Calculated properties

reduced-density amorphous InGaZnO4 (ρ = 5.24 g cm⁻³), O atom (bonded to 1 Ga and 2 Zn; 3.67 Å from the defect) at interstitial H (charge -1; as H on metal; nearest metals In at 1.7 Å, Ga at 2.7 Å, Zn at 3.0 Å, Zn at 3.3 Å and Ga at 3.5 Å); HSE06 on r2SCAN geometries (remark: such values missed their lab check; a learned potential made the glass; usually not the lowest form at this charge); C_Q(¹⁷O): -4.52 MHz
anatase TiO2 with 2 Al for Ti and 1 O vacancy in 8 formula units, lowest arrangement found, (101) film at +2% biaxial strain, space group P-1, the ideal anatase cell's axes; LDA (remark: the same calculation in PBEsol on the r2SCAN+rVV10 structure missed its lab check; for one orientation of the dopants); high-frequency dielectric constant along a: 5.66; ε^∞_bb: 5.58; optical permittivity ε∞ along c: 5.60
α-cristobalite SiO2(101) surface with 4.9 single silanol groups per nm², band of the umbrella of CH3 bonded to Si (2 modes per cell) at the reacting site after the step O-H* + SiMe3Cl → O-SiMe2Cl* + CH4, 1.6 nm² cell; rev-vdW-DF2 (remark: not checked against measurements; the product may have lower forms); IIR per cell (E ⊥ surface): 9.2 km/mol
gaseous CHFI, name: fluoroiodomethyl radical; ωB97M-V without VV10//ωB97X-D3(BJ) (remark: not checked against measurements); electronic contribution to the mean static polarizability: 7.28 Å^3
gas-phase reaction Hf(NHiPr)(NMe2)3 → Hf(NH2)(NMe2)3 + propene; ωB97M-V//PBE0-D3(BJ) (remark: not checked against measurements); single-step barrier height in enthalpy at 298 K: 287.6 kJ/mol; ΔG^‡ for one step at 298 K, 1 bar: 288 kJ/mol; ΔG^‡ for one step at 500 K, 1 bar: 289 kJ/mol; ΔG^‡ for one step at 700 K, 1 bar: 290 kJ/mol
neutral Sr atom interacting with a neutral La atom in vacuum, lowest electronic state found, relative to the separate atoms; scalar-relativistic r2SCAN (remark: not checked against measurements; r2SCAN's free La atom has a configuration that isn't the lowest in CCSD(T)); interatomic potential energy U(r) at r = 1.1 Å: 182.0 eV; interatomic potential energy U(r) at r = 1.2 Å: 126.1 eV; interatomic potential energy U(r) at r = 1.3 Å: 87.47 eV; interatomic potential energy U(r) at r = 1.4 Å: 60.65 eV; interatomic potential energy U(r) at r = 1.5 Å: 42.40 eV; interatomic potential energy U(r) at r = 1.6 Å: 29.75 eV
wurtzite AlN (P63mc), B on Al's site next to Li on Al's site, in its lowest form at each charge; HSE (remark: not checked against measurements); relaxation volume in charge state -2 with the Fermi level at the valence band maximum: -6.2 Å^3; relaxation volume ΔV_rel of the -2 charge state, Fermi energy at the conduction band edge: -20.1 Å^3; slope of defect formation energy vs. (001) biaxial tensile strain, charge state -2, Fermi level at VBM: -126 meV/%; dE_f/dε for uniaxial stress ∥ [100] (ε > 0 in tension, q = -2, EF = E_VBM, min. over orientations): -70 meV/%; formation energy change per unit tensile strain under [100] uniaxial stress, highest value over orientations, q = -2, EF at the valence band maximum: -27 meV/%
the reaction CH3OH* → CH2OH* + H* on Mo(321); RPBE//rev-vdW-DF2 (remark: not checked against measurements); energy change of the surface reaction, each species adsorbed on its own: -0.54 eV